At the r2SCAN+U level, monoclinic VOF2 [#9] shows a shear modulus G of 39 GPa and a Young's modulus (Y) of 79 GPa. At the HSE level, hexagonal AlTa3O9 [#188] shows a theoretical energy gap of 5.8 eV. At the GGA-PBEsol level, orthorhombic Y3RuGe2 [#62] shows a K0 of 82 GPa. At the r²SCAN level, hexagonal Ti7Ni3(30-31) [#186] (nonmagnetic calculation) shows a specific surface energy of 2.0 J/m^2. At the PBEsol+DMFT at 600 K, paramagnetic level, tetragonal Ba2NbVO6 [#139] shows an instantaneous on-site magnetic moment m_inst (DMFT) of 2.151 Bohr magnetons, a long-lived local magnetic moment (DMFT) of 1.91 Bohr magnetons and a DMFT-calculated electronic gap of the paramagnet of 0.9 eV. At the AMSET (on r2SCAN's bands) level, monoclinic Ag2TeS3 [#9] shows an electron mobility μn in the solar cell of 34.3 cm² V⁻¹ s⁻¹ and a μp in the cell of 9.4 cm² V⁻¹ s⁻¹. According to the RPA on formation and cohesion (on r2SCAN's orbitals), orthorhombic Zr3Se4 [#65] (remark: from hcp Zr) has a RPA formation energy of -1.46 eV/atom. According to r²SCAN, orthorhombic Zn4O3S [#31] has a heat of formation of -1.4 eV/atom. At the HSE level, Li8Bi2Te [Immm] shows a theoretical energy gap of 1.1 eV. At the r²SCAN level, orthorhombic Rh3AuZn4 [#47] shows a K0 of 181 GPa. At the AFQMC on cohesion (with the RPA's size correction) level, rhombohedral MgSiF6 [#148] shows a cohesive energy from auxiliary-field quantum Monte Carlo of 5.06 eV/atom and a correlation share of E_coh of 25 %. According to r²SCAN, tetragonal MnCo5Zn4 [#123] has an atomic volume of 12 Å3/atom. At the r2SCANh level, Hg3ZnTe4 [I-42m] shows an atomic volume of 33 Å3/atom. According to r2SCAN+rVV10, orthorhombic Mg(NH3)2Cl2(101) [#74] (remark: perhaps lowered by a distortion) has a specific surface energy of 0.3 J/m^2. At the r²SCAN level, cubic BaSrYNbO6(311) [#216] (remark: perhaps lowered by a distortion) shows a specific surface energy of 1.2 J/m^2. At the HSE level, tetragonal MgBeS2 [#122] shows a theoretical minimum vertical gap between the valence and conduction bands of 4.18 eV. At the HSE level, ZnGa2O4 spinel shows a theoretical minimum vertical gap between the valence and conduction bands of 4.61 eV. At the HSE level, monoclinic Cd2Ge2Sb3P [#5] shows a theoretical minimum vertical gap between the valence and conduction bands of 0.44 eV and a theoretical SOC-corrected band gap of 0.32 eV. At the GGA-PBEsol level, cubic Fe5Co3 [#229] shows a shear modulus G of 114 GPa and a Young's modulus (Y) of 291 GPa. At the the RPA on a second structure type (on r2SCAN's orbitals) level, tetragonal ZrVSi [#129] shows a ΔE_RPA (half-Heusler) of 634 meV/atom and an absolute RPA energy difference from the half-Heusler structure of 634 meV/atom. According to r2SCAN+rVV10, cubic Tl2SnCl6 [#225] has a magnetic moment of 0.0 μB/atom. According to r2SCAN+DMFT at 600 K with J = 1 eV and a fixed double counting, paramagnetic, Mo6Fe7 μ phase (j: 1.0, double counting: fixed, kelvin: 600) has a DMFT-calculated electronic gap of the paramagnet of 0.0 eV, a largest long-lived local moment along one axis in paramagnetic DMFT of 1.26 Bohr magnetons and a maximum root-mean-square z component of the instantaneous local moment in DMFT of 2.22 Bohr magnetons. According to r²SCAN, hexagonal Th2TcAl3(11-22) [#194] has a specific surface energy of 1.5 J/m^2. At the r²SCAN level, trigonal CsAsTeO6 [#149] shows a magnetic moment of 0.0 μB/atom.